* WPd3Cu2 (space group P4/mmm): HISS density of states within about 0.4 eV of the Fermi energy 0.383 states/eV per atom